DFT results

formula & space group & case & functional & result \\
\hline
Li3BP2O8 & P-1 & - & r²SCAN & highest principal lattice thermal conductivity (LTC) at room temperature from an r2SCAN phonon BTE calculation 4.47 W m-1 K-1; Λ at κ$_{cum}$/κ$_{L}$ = 0.5 (r2SCAN phonon BTE, 300 K) 19.4 nm; r2SCAN-BTE orientationally averaged lattice thermal conductivity at room temperature in the isotopically pure limit 3.43 W m-1 K-1; Γ$_{4ph}$/Γ$_{total}$ of heat-carrying phonons at room temperature (r2SCAN, BTE) 12 % \\
Li$_{2}$HgSiO$_{4}$ & Pnma & temperature: 300 & r²SCAN & highest principal lattice thermal conductivity (LTC) at room temperature from an r2SCAN phonon BTE calculation 4.45 W m-1 K-1; r2SCAN-BTE orientationally averaged lattice thermal conductivity at room temperature in the isotopically pure limit 3.26 W m-1 K-1; Γ$_{4ph}$/Γ$_{total}$ of heat-carrying phonons at room temperature (r2SCAN, BTE) 15 %; Λ at κ$_{cum}$/κ$_{L}$ = 0.5 (r2SCAN phonon BTE, 300 K) 16.5 nm \\
Zn$_{2}$SnGeN$_{4}$ & Pc & temperature: 300 & r²SCAN & highest principal lattice thermal conductivity (LTC) at room temperature from an r2SCAN phonon BTE calculation 47.16 W m-1 K-1; r2SCAN-BTE orientationally averaged lattice thermal conductivity at room temperature in the isotopically pure limit 45.79 W m-1 K-1; Γ$_{4ph}$/Γ$_{total}$ of heat-carrying phonons at room temperature (r2SCAN, BTE) 4 %; Λ at κ$_{cum}$/κ$_{L}$ = 0.5 (r2SCAN phonon BTE, 300 K) 408.0 nm \\
KYSb$_{4}$O$_{12}$ & P$\bar{3}$1m & temperature: 300 & r²SCAN & highest principal lattice thermal conductivity (LTC) at room temperature from an r2SCAN phonon BTE calculation 8.76 W m-1 K-1; r2SCAN-BTE orientationally averaged lattice thermal conductivity at room temperature in the isotopically pure limit 6.21 W m-1 K-1; Γ$_{4ph}$/Γ$_{total}$ of heat-carrying phonons at room temperature (r2SCAN, BTE) 6 %; Λ at κ$_{cum}$/κ$_{L}$ = 0.5 (r2SCAN phonon BTE, 300 K) 30.4 nm \\